An Al atom occupying a Ti lattice site in rutile TiO₂ (charge 0, spin 1/2, about C1 symmetry, nucleus: Ti with 6 O at 1.82 to 2.16 Å, 2.16 Å from the atom with the most spin) was studied in DD-PBE0 on HSE06 geometries, where its isotropic HFCC of titanium-47 equals 2.41 MHz, its A_dip(⁴⁷Ti) (A∥ = A_iso + 2A_dip) equals 0.15 MHz, its e²qQ/h of ⁴⁷Ti equals 22.0 MHz and its spin density integrated over the atom's Voronoi cell equals -0.016 electrons.